Computed values

With DFT (r2SCAN), we obtain for wurtzite Al0.67Sc0.33N doped with 2.08% B on the cation sites (no applied stress, one quasirandom Al31Sc16BN48 supercell, single-domain homogeneous reversal by way of the h-BN-type structure) (remark: the same calculation in r2SCAN+rVV10 missed its lab check; real films switch at far lower fields) a forward-switching intrinsic Ec, from the steepest gradient of the energy–polarization path of 16.4 MV/cm and an intrinsic coercive field from max. dE/dP along the path, backward switching of 14.9 MV/cm.

Calculations on polar o-HfO2 with 6.25% of the cations replaced by Al and 1.56% of the O sites left vacant as compensation (uniform switching with polar-spacer interchange, (111) film, ε_biax = 0%, one quasirandom Hf30Al2O63 cell) with DFT-PBEsol (remark: the same calculation in r2SCAN+rVV10 missed its lab check; another path to the same state is lower; real films switch at far lower fields) yield a forward-switching intrinsic Ec, from the steepest gradient of the energy–polarization path of 11.5 MV/cm and an intrinsic coercive field from max. dE/dP along the path, backward switching of 9.8 MV/cm.

Calculations on polar orthorhombic (Pca21) ZrO2 with Ti on 6.25% of the cation sites (stress-free, one quasi-random Zr30Ti2O64 cell, uniform polarization reversal through the tetragonal structure) with r²SCAN+rVV10 (remark: this method missed its lab check; real films switch at far lower fields) yield a forward-switching intrinsic Ec, from the steepest gradient of the energy–polarization path of 8.4 MV/cm and an intrinsic coercive field from max. dE/dP along the path, backward switching of 10.0 MV/cm.

With DFT-PBEsol, we obtain for polar o-ZrO2 with 6.25% of the cations replaced by Y and 1.56% of the O sites left vacant as compensation (+1% biaxially strained (111) film, disorder represented by a single Zr30Y2O63 SQS, concerted polarization flip along the tetragonal pathway) (remark: the same calculation in r2SCAN+rVV10 missed its lab check; real films switch at far lower fields) a forward-switching intrinsic Ec, from the steepest gradient of the energy–polarization path of 6.7 MV/cm and an intrinsic coercive field from max. dE/dP along the path, backward switching of 5.4 MV/cm.

Calculations on Al/Nb co-substituted Pca2₁ ZrO2 (Al on 12.5% of cation sites, Nb on 12.5% of cation sites) (mechanically free, single SQS configuration Zr24Al4Nb4O64, uniform polarization flip, spacer layers turn polar and polar layers turn into spacers) with DFT (r2SCAN) (remark: the same calculation in r2SCAN+rVV10 missed its lab check; real films switch at far lower fields) yield a forward-switching intrinsic Ec, from the steepest gradient of the energy–polarization path of 4.0 MV/cm and an intrinsic coercive field from max. dE/dP along the path, backward switching of 3.3 MV/cm.

Calculations on Pca21-phase HfO2 doped with 3.12% La and 3.12% Gd (cation-site basis) and containing 1.56% compensating O vacancies (O-site basis) (σ = 0, Hf30LaGdO63 SQS (one configuration), homogeneous P reversal through P4_2/nmc) with DFT-PBEsol (remark: the same calculation in r2SCAN+rVV10 missed its lab check; the tetragonal structure is distorted; real films switch at far lower fields) yield a forward-switching intrinsic Ec, from the steepest gradient of the energy–polarization path of 16.4 MV/cm and an intrinsic coercive field from max. dE/dP along the path, backward switching of 12.1 MV/cm.

Calculations on polar o-Hf0.5Zr0.5O2 with 6.25% of the cations replaced by Gd and 1.56% of the O sites left vacant as compensation (+2% biaxially strained (111) film, disorder represented by a single Hf15Zr15Gd2O63 SQS, concerted polarization flip along the tetragonal pathway) with r²SCAN+rVV10 (remark: this method missed its lab check; the tetragonal structure is distorted; real films switch at far lower fields) yield a forward-switching intrinsic Ec, from the steepest gradient of the energy–polarization path of 8.8 MV/cm and an intrinsic coercive field from max. dE/dP along the path, backward switching of 6.4 MV/cm.

With DFT (LDA), we obtain for polar orthorhombic ZrO2 with Ge substituting for 6.25% of the cations (uniform switching with polar-spacer interchange, (001) film, ε_biax = +1%, one quasirandom Zr30Ge2O64 cell) (remark: the same calculation in r2SCAN+rVV10 missed its lab check; real films switch at far lower fields) a forward-switching intrinsic Ec, from the steepest gradient of the energy–polarization path of 4.9 MV/cm and an intrinsic coercive field from max. dE/dP along the path, backward switching of 5.0 MV/cm.

With DFT (r2SCAN), we obtain for In/Ta co-substituted Pca2₁ Hf0.5Zr0.5O2 (In on 12.5% of cation sites, Ta on 12.5% of cation sites) (σ = 0, Hf12Zr12In4Ta4O64 SQS (one configuration), homogeneous P reversal through P4_2/nmc) (remark: the same calculation in r2SCAN+rVV10 missed its lab check; real films switch at far lower fields) a forward-switching intrinsic Ec, from the steepest gradient of the energy–polarization path of 12.0 MV/cm and an intrinsic coercive field from max. dE/dP along the path, backward switching of 11.7 MV/cm.

Calculations on wurtzite ZnO doped with 25% Ca on the cation sites (no applied stress, one quasirandom Zn36Ca12O48 supercell, single-domain homogeneous reversal by way of the h-BN-type structure) with r²SCAN+rVV10 (remark: this method missed its lab check; real films switch at far lower fields) yield a forward-switching intrinsic Ec, from the steepest gradient of the energy–polarization path of 12.2 MV/cm and an intrinsic coercive field from max. dE/dP along the path, backward switching of 10.7 MV/cm.

Calculations on polar orthorhombic (Pca21) Hf0.5Zr0.5O2 with La on 6.25% of the cation sites, Si on 3.12% of the cation sites and compensating vacancies on 1.56% of the O sites (stress-free, one quasi-random Zr15Hf14La2SiO63 cell, uniform polarization reversal with the polar and spacer layers swapping roles) with DFT (r2SCAN) (remark: the same calculation in r2SCAN+rVV10 missed its lab check; includes an atom's hop to another site; real films switch at far lower fields) yield a forward-switching intrinsic Ec, from the steepest gradient of the energy–polarization path of 23.1 MV/cm and an intrinsic coercive field from max. dE/dP along the path, backward switching of 10.7 MV/cm.

Calculations on Gd/F co-substituted polar orthorhombic Hf0.5Zr0.5O2, Gd at 6.25% of the cation sublattice and F at 3.12% of the anion sublattice (zero stress, single Hf15Zr15Gd2O62F2 SQS, homogeneous polarization switching via Pbcm, O ions crossing the cation planes) with DFT (LDA) (remark: the same calculation in r2SCAN+rVV10 missed its lab check; real films switch at far lower fields) yield a forward-switching intrinsic Ec, from the steepest gradient of the energy–polarization path of 17.5 MV/cm and an intrinsic coercive field from max. dE/dP along the path, backward switching of 18.1 MV/cm.

Calculations on polar orthorhombic HfO2 with Ti substituting for 6.25% of the cations (uniform switching with polar-spacer interchange, (001) film, ε_biax = -1%, one quasirandom Hf30Ti2O64 cell) with DFT (r2SCAN) (remark: the same calculation in r2SCAN+rVV10 missed its lab check; real films switch at far lower fields) yield a forward-switching intrinsic Ec, from the steepest gradient of the energy–polarization path of 16.8 MV/cm and an intrinsic coercive field from max. dE/dP along the path, backward switching of 16.8 MV/cm.

With DFT (LDA), we obtain for zinc- and tantalum-codoped wurtzite AlN, with 16.7% and 8.33% of cation sites occupied, respectively (no applied stress, one quasirandom Al36Zn8Ta4N48 supercell, single-domain homogeneous reversal by way of the h-BN-type structure) (remark: the same calculation in r2SCAN+rVV10 missed its lab check; real films switch at far lower fields) a forward-switching intrinsic Ec, from the steepest gradient of the energy–polarization path of 22.4 MV/cm and an intrinsic coercive field from max. dE/dP along the path, backward switching of 22.1 MV/cm.

Calculations on wurtzite AlN doped with 16.7% B on the cation sites ((0001) layer under equibiaxial strain of -1%, one Al40B8N48 special quasi-random cell, domain-wall-free polarity inversion through the h-BN-like layered structure) with r²SCAN+rVV10 (remark: this method missed its lab check; real films switch at far lower fields) yield a forward-switching intrinsic Ec, from the steepest gradient of the energy–polarization path of 40.8 MV/cm and an intrinsic coercive field from max. dE/dP along the path, backward switching of 40.2 MV/cm.

With r²SCAN+rVV10, we obtain for wurtzite GaN doped with 4.17% B on the cation sites ((0001) layer under equibiaxial strain of 0%, one Ga46B2N48 special quasi-random cell, domain-wall-free polarity inversion through the h-BN-like layered structure) (remark: this method missed its lab check; real films switch at far lower fields) a forward-switching intrinsic Ec, from the steepest gradient of the energy–polarization path of 43.0 MV/cm and an intrinsic coercive field from max. dE/dP along the path, backward switching of 43.0 MV/cm.

Calculations on polar orthorhombic HfO2 with Zr substituting for 25% of the cations (zero stress, single Hf24Zr8O64 SQS, homogeneous polarization switching via Pbcm, O ions crossing the cation planes) with DFT (r2SCAN) (remark: the same calculation in r2SCAN+rVV10 missed its lab check; real films switch at far lower fields) yield a forward-switching intrinsic Ec, from the steepest gradient of the energy–polarization path of 17.3 MV/cm and an intrinsic coercive field from max. dE/dP along the path, backward switching of 17.3 MV/cm.

With DFT (LDA), we obtain for polar orthorhombic HfO2 with Ti substituting for 9.38% of the cations (σ = 0, Hf29Ti3O64 SQS (one configuration), homogeneous P reversal through P4_2/nmc) (remark: the same calculation in r2SCAN+rVV10 missed its lab check; the tetragonal structure is distorted; real films switch at far lower fields) a forward-switching intrinsic Ec, from the steepest gradient of the energy–polarization path of 13.5 MV/cm and an intrinsic coercive field from max. dE/dP along the path, backward switching of 19.7 MV/cm.

With r²SCAN+rVV10, we obtain for Ta/N co-substituted polar orthorhombic Hf0.5Zr0.5O2, Ta at 6.25% of the cation sublattice and N at 3.12% of the anion sublattice (σ = 0, Hf15Zr15Ta2O62N2 SQS (one configuration), homogeneous P reversal through P4_2/nmc) (remark: this method missed its lab check; real films switch at far lower fields) a forward-switching intrinsic Ec, from the steepest gradient of the energy–polarization path of 13.6 MV/cm and an intrinsic coercive field from max. dE/dP along the path, backward switching of 14.5 MV/cm.

With DFT-PBEsol, we obtain for polar orthorhombic ZrO2 with Ce substituting for 6.25% of the cations (-3% biaxially strained (001) film, disorder represented by a single Zr30Ce2O64 SQS, concerted polarization flip via Pbcm as the oxygens pass between cations from one side of their plane to the other) (remark: the same calculation in r2SCAN+rVV10 missed its lab check; real films switch at far lower fields) a forward-switching intrinsic Ec, from the steepest gradient of the energy–polarization path of 15.2 MV/cm and an intrinsic coercive field from max. dE/dP along the path, backward switching of 15.1 MV/cm.

Calculations on polar orthorhombic (Pca21) HfO2 with Ce on 6.25% of the cation sites ((111) film at -1% biaxial strain, one quasi-random Hf30Ce2O64 cell, uniform polarization reversal with oxygen crossing the cation planes, through Pbcm) with r²SCAN+rVV10 (remark: this method missed its lab check; real films switch at far lower fields) yield a forward-switching intrinsic Ec, from the steepest gradient of the energy–polarization path of 18.9 MV/cm and an intrinsic coercive field from max. dE/dP along the path, backward switching of 18.5 MV/cm.

With DFT (r2SCAN), we obtain for polar o-Hf0.5Zr0.5O2 with 6.25% of the cations replaced by Sc and 1.56% of the O sites left vacant as compensation (-2% biaxially strained (001) film, disorder represented by a single Hf15Zr15Sc2O63 SQS, concerted polarization flip via Pbcm as the oxygens pass between cations from one side of their plane to the other) (remark: the same calculation in r2SCAN+rVV10 missed its lab check; real films switch at far lower fields) a forward-switching intrinsic Ec, from the steepest gradient of the energy–polarization path of 18.9 MV/cm and an intrinsic coercive field from max. dE/dP along the path, backward switching of 19.6 MV/cm.

Calculations on Pca21-phase Hf0.5Zr0.5O2 doped with 6.25% La and 3.12% Ge (cation-site basis) and containing 1.56% compensating O vacancies (O-site basis) (σ = 0, Zr15Hf14La2GeO63 SQS (one configuration), homogeneous P reversal through P4_2/nmc) with r²SCAN+rVV10 (remark: this method missed its lab check; includes an atom's hop to another site; real films switch at far lower fields) yield a forward-switching intrinsic Ec, from the steepest gradient of the energy–polarization path of 19.2 MV/cm and an intrinsic coercive field from max. dE/dP along the path, backward switching of 7.0 MV/cm.

Calculations on polar o-ZrO2 with 6.25% of the cations replaced by Gd and 1.56% of the O sites left vacant as compensation (-1% biaxially strained (111) film, disorder represented by a single Zr30Gd2O63 SQS, concerted polarization flip via Pbcm as the oxygens pass between cations from one side of their plane to the other) with DFT-PBEsol (remark: the same calculation in r2SCAN+rVV10 missed its lab check; real films switch at far lower fields) yield a forward-switching intrinsic Ec, from the steepest gradient of the energy–polarization path of 15.8 MV/cm and an intrinsic coercive field from max. dE/dP along the path, backward switching of 14.2 MV/cm.

Calculations on polar orthorhombic (Pca21) ZrO2 with Ti on 18.8% of the cation sites (stress-free, one quasi-random Zr26Ti6O64 cell, uniform polarization reversal with the polar and spacer layers swapping roles) with DFT-PBEsol (remark: the same calculation in r2SCAN+rVV10 missed its lab check; another path to the same state is lower; real films switch at far lower fields) yield a forward-switching intrinsic Ec, from the steepest gradient of the energy–polarization path of 8.1 MV/cm and an intrinsic coercive field from max. dE/dP along the path, backward switching of 11.5 MV/cm.

Calculations on polar o-HfO2 with 12.5% of the cations replaced by Lu and 3.12% of the O sites left vacant as compensation (mechanically free, single SQS configuration Hf28Lu4O62, uniform polarization flip, spacer layers turn polar and polar layers turn into spacers) with DFT (LDA) (remark: the same calculation in r2SCAN+rVV10 missed its lab check; real films switch at far lower fields) yield a forward-switching intrinsic Ec, from the steepest gradient of the energy–polarization path of 7.9 MV/cm and an intrinsic coercive field from max. dE/dP along the path, backward switching of 4.6 MV/cm.

Calculations on polar orthorhombic (Pca21) HfO2 with N on 6.25% of the anion sites and compensating vacancies on 3.12% of the O sites (stress-free, Hf32O58N4 cell, uniform polarization reversal with oxygen crossing the cation planes, through Pbcm) with DFT (r2SCAN) (remark: the same calculation in r2SCAN+rVV10 missed its lab check; real films switch at far lower fields) yield a forward-switching intrinsic Ec, from the steepest gradient of the energy–polarization path of 23.3 MV/cm and an intrinsic coercive field from max. dE/dP along the path, backward switching of 20.8 MV/cm.

With DFT-PBEsol, we obtain for Pca2_1 ZrO2:Sn with 6.25% Sn on the cation sublattice and 1.56% uncompensated O vacancies on the O sublattice (σ = 0, Zr30Sn2O63 SQS (one configuration), homogeneous P reversal through P4_2/nmc) (remark: the same calculation in r2SCAN+rVV10 missed its lab check; real films switch at far lower fields) a forward-switching intrinsic Ec, from the steepest gradient of the energy–polarization path of 7.4 MV/cm and an intrinsic coercive field from max. dE/dP along the path, backward switching of 4.8 MV/cm.

Calculations on polar orthorhombic (Pca21) ZrO2 with Si on 6.25% of the cation sites and uncompensated vacancies on 3.12% of the O sites (stress-free, one quasi-random Zr30Si2O62 cell, uniform polarization reversal with oxygen crossing the cation planes, through Pbcm) with DFT-PBEsol (remark: the same calculation in r2SCAN+rVV10 missed its lab check; real films switch at far lower fields) yield a forward-switching intrinsic Ec, from the steepest gradient of the energy–polarization path of 17.7 MV/cm and an intrinsic coercive field from max. dE/dP along the path, backward switching of 17.2 MV/cm.

Calculations on wurtzite Al0.75Sc0.25N doped with 8.33% B on the cation sites (no applied stress, one quasirandom Al32Sc12B4N48 supercell, single-domain homogeneous reversal by way of the h-BN-type structure) with DFT-PBEsol (remark: the same calculation in r2SCAN+rVV10 missed its lab check; real films switch at far lower fields) yield a forward-switching intrinsic Ec, from the steepest gradient of the energy–polarization path of 18.1 MV/cm and an intrinsic coercive field from max. dE/dP along the path, backward switching of 20.7 MV/cm.

With DFT-PBEsol, we obtain for magnesium- and niobium-codoped wurtzite GaN, with 25% and 12.5% of cation sites occupied, respectively (no applied stress, one quasirandom Ga30Mg12Nb6N48 supercell, single-domain homogeneous reversal by way of the h-BN-type structure) (remark: the same calculation in r2SCAN+rVV10 missed its lab check; real films switch at far lower fields) a forward-switching intrinsic Ec, from the steepest gradient of the energy–polarization path of 20.2 MV/cm and an intrinsic coercive field from max. dE/dP along the path, backward switching of 19.7 MV/cm.

Calculations on wurtzite AlN doped with 50% Sc on the cation sites (no applied stress, one quasirandom Al24Sc24N48 supercell, single-domain homogeneous reversal by way of the h-BN-type structure) with r²SCAN+rVV10 (remark: this method missed its lab check; real films switch at far lower fields) yield a forward-switching intrinsic Ec, from the steepest gradient of the energy–polarization path of 3.8 MV/cm and an intrinsic coercive field from max. dE/dP along the path, backward switching of 3.1 MV/cm.